Simulation summary

AM05 predicts that RbLiSnBr3Cl3 [P1] has an energy of mixing from RbLiSnCl6 and RbLiSnBr6 in the P312 structure of -0.893 meV/atom. r2SCAN+D3(BJ)+SOC predicts that YZrGe [I4/mmm] has a density of states within about 0.4 eV of the Fermi level of 0.958 states/eV per atom. SCAN+rVV10 gives a (010) film of BaSi2 (about 8 Å thick, with Ca for the outermost Ba) a work function of 3.72 eV. HSEsol predicts that the (010) surface of TaV5C6 [C2/m] (13.3 Å film) has a work function of 4.44 eV. HSE06 gives L12 NbRh3 a density of states within about 0.4 eV of the Fermi level of 0.393 states/eV per atom. PBEsol gives the AuInSb (110) surface [F-43m] (4.7 Å slab) a density of states within about 0.2 eV of the Fermi level of 0.450 states/eV per atom. LDA predicts that the Cu2InSeS2 (010) surface [Cc] (17.4 Å slab) has a theoretical band gap of 0.00 eV. PBEsol predicts that PtAu3 [R-3m] has a density of states within about 0.2 eV of the Fermi level of 0.372 states/eV per atom and a mean Fermi velocity of 8.978 10⁵ m/s.